{"formula": "AlCu", "sg": "P-6m2", "case": "uniaxially strained by -1% along [1-100]", "xc": "DFT-PBEsol", "remark": "without LO-TO splitting", "maximum zone-center phonon frequency (no LO-TO splitting) [1/cm]": 336}